Calculated properties

Calculations on rhombohedral CaZnAsCl [R3̄m, rhombohedral] with PET-OMAD-S+D3(BJ) (machine-learned potential) yield a formation energy per atom of -1.35 eV/atom.